Computed values

HSEsol predicts that double perovskite LiLa2NbO6 has a net magnetization of 0.00 μ_B/atom.